Simulation summary

Ti4PdPt3Si4 (space group P-43m) by LDA -> volume per atom 16 Å3/atom